Calculations on a surface Hf atom (bonded to 6 O and H; 1.2 Å below the adsorbate-free surface's top heavy atom) beside intact adsorbed Si2H6 on pristine monoclinic HfO2(001) (at a coverage of 0.95/nm²) with r²SCAN on r²SCAN+rVV10 geometries (remark: the surface is metastable, as it has a lower form; at best metastable, as a reacted form is lower; a bond of the surface opens) yield a Bader charge of Hf (ground state) of 2.59 e and a Bader charge of Hf (with the core hole, counting its charge) of 2.72 e.